Compound & Theory & ΔE vs. initial structure [eV] \\
\hline
Si: the Si(001) surface with 1 Cl, 1 P, 1 Si and 2 H added, structure 748ef0 & PBEsol & -3.64 \\
In2O3: In2O3 with 1 Al, 1 N and 2 H added, and 1 In removed, in charge state −1, structure 4780b6 & PBEsol & -4.22 \\
InP: InP with 2 C and 2 O added, and 1 In and 1 P removed, in charge state −2, structure 098eca & PBEsol & -2.62 \\
SiO2: α-quartz with 1 C and 3 N added, and 2 O removed, structure 58d383 & r2SCAN meta-GGA & -5.10 \\
HfO2: polar orthorhombic HfO2 with 5 H added, in charge state +1, structure 42162a & r2SCAN meta-GGA & 0.03 \\
CdTe: CdTe with 2 Cl added and 3 Te removed, in charge state +2, structure fac72c & PBEsol & -0.46 \\
MgO: MgO with 1 B and 2 H added, and 1 Mg removed, in charge state +1, structure 3ee235 & PBEsol & -1.81 \\
ZrO2: monoclinic ZrO2 with 1 Nb added, and 1 O and 1 Zr removed, in charge state +1, structure 46653a & PBEsol & -0.26 \\